{"compound": "SnSiC", "space_group": "I-4m2", "method": "DFT (r2SCAN)", "heat of formation [eV per atom]": 0.63}